Simulation summary

## ZrLa3Sb5 (P63/mcm), neutral La vacancy (VLa), 36-atom host supercell
HISS results
density of states within about 0.4 eV of the Fermi level: 0.344 states/eV per atom

## Au4Sn (I4/m)
DFT-PBEsol results
density of states within about 0.4 eV of the Fermi level: 0.306 states/eV per atom

## MoW3S2Se6 (P-6m2), I dopant on a S site (IS), 1/6 substitution
r2SCAN+rVV10 results
calculated widest gap near the Fermi level: 0.549 eV
calculated gap between filled and empty levels: 0.000 eV

## NaO3 (Imm2)
DFT-HSE06 results
remark: doubtful: it includes the strain energy of another functional's geometry
formation energy: -0.35 eV per atom

## LiCrCoIO6 (R3)
MACE-MPA-0 (machine-learned potential) results
remark: doubtful: it relaxed to a cell whose proportions differ from the given one's by over 8%
volume: 11.6 Å³ per atom

## Sn4Ge2S3Te3 (Pm), neutral H at an interstitial site (H(i)), 24-atom simulation cell, with respect to the elemental phases
BLYP results
remark: doubtful: it includes the strain energy of another functional's geometry
formation energy: 1.45 eV

## Zn2NiIr2FeTa2 (P-4m2), In dopant on a Zn site (InZn), 1/8 substitution
DFT-PBEsol results
remark: doubtful
largest spin moment on one atom: 0.243 μB

## ordered Sn0.25Ge0.625Si0.125 (Pm), As dopant on a Sn site (AsSn) (next to 2 Ge and 2 Si), As doping level: 25%
DFT-PBEsol results
density of states within about 0.4 eV of the Fermi level: 0.222 states/eV per atom

## stannite-type InZn2CuS4 (100), 8.1 Å thick layer
MACE-MPA-0 (machine-learned potential) results
surface energy: 0.90 J/m²

## SnTe3 (100) (P4/nmm), 8.8 Å thick layer
DFT-r2SCAN results
remark: doubtful
density of states within about 0.2 eV of the Fermi level: 0.422 states/eV per atom

## Pd2FeSe2 (Ibam)
DFT-PBEsol results
remark: doubtful
largest spin moment on one atom: 0.211 μB

## AlRh5Mg2B2 (P4/mbm), C dopant on a B site (CB), 1/8 substitution
DFT-HSE06 results
remark: doubtful: it includes the strain energy of another functional's geometry
substitution energy: 1.96 eV